DFT results

PBEsol run on orthorhombic barium strontium hafnium oxide (BaSrHf₂O₆) (space group Amm2) finished: theoretical band gap = 3.5 eV
PBE run on orthorhombic silver lithium tantalum oxide (AgLiTa₂O₆) (space group Cmmm) finished: longest distance from Ag to its first shell of neighbours = 2.761 Å